Simulation summary

| formula | symmetry | system | theory | remark | work function Φ [eV] |
|---|---|---|---|---|---|
| Y2ZnIn | - | (110) film, about 10 Å thick | DFT-LDA | - | 3.2 |
| Y3Sb2Te (11-20) | P-3m1 | 8.6 Å film | DFT (PBEsol) | - | 3.6 |
| HfCu2In | - | (110) film, about 9 Å thick | TM | - | 4.6 |
| NiInSb (110) | F-43m | 10.9 Å film | HSE06 hybrid DFT | doubtful | 4.5 |
| IrBa (11-20) | R-3m | 6.5 Å film | HSEsol | - | 2.3 |
| Bi2Sc2Sr2S (100) | I4/mmm | 7.3 Å film | DFT (PBEsol) | - | 3.1 |
| Ni7Fe2 (0001) | P-31m | 12.0 Å film | r2SCAN+rVV10 | - | 5.0 |
| Cr5V4 (110) | I4/mmm | 12.2 Å film | DFT-LDA | - | 5.1 |
| NbCaB4 (11-20) | P6/mmm | 9.3 Å film | DFT-LDA | - | 3.8 |
| Sn4GeS5Se5 | - | neutral S vacancy (site 1 of 5) in a sheet, 30-atom cell | DFT (PBEsol) | doubtful | 5.4 |
| NbGa | I41/amd | (001) surface, 19.7 Å film | TM | - | 4.0 |
| PtFe8 (100) | I4/mmm | 8.6 Å film | HISS | - | 3.7 |
| VMoS4 | - | sulfur-site chlorine (Cl_S) (next to 2 Mo and 1 V) in a sheet, 1 in 24 | DFT (PBEsol) | doubtful | 5.8 |
| IrYO4 (001) | P21/c | 10.8 Å film | SCAN+rVV10 | - | 4.9 |
| MnGa12 | Im-3 | (001) surface, 3.7 Å film | HSE06 hybrid DFT | doubtful | 4.1 |
| VPtSe4 | - | sheet | DFT (PBEsol) | doubtful | 4.6 |
| AlNiSc2 (110) | P4/mmm | 4.5 Å film | HSEsol | - | 3.5 |
| PdAl | - | (110) film, about 10 Å thick, with In for the outermost Al | BLYP | - | 3.9 |
| Al2NiSr (11-20) | R-3m | 8.3 Å film | DFT (PBEsol) | - | 3.6 |
| WV3 (001) | Cmcm | 6.4 Å film | DFT (PBEsol) | - | 4.9 |
| Co2Fe6N | - | film with its surfaces parallel to the (101) planes, about 8 Å thick (on the ordered crystal's own axes), with Cu for the outermost Co | DFT (PBEsol) | - | 4.8 |
| Pt2Fe | - | film with its surfaces parallel to the (10-10) planes, about 15 Å thick | TM | - | 4.6 |
| Ir4CaSi2 (001) | P42/mnm | 5.7 Å film | r2SCAN meta-GGA | - | 4.6 |
| MnCaSb2 (101) | P4/nmm | 4.0 Å film | HSE06 hybrid DFT | not the ground state; doubtful | 3.9 |